According to r2SCAN, CdHgOTe (P-4) (-1.5% biaxial strain in the (001) plane) has a cell volume per atom of 24 Å³ per atom.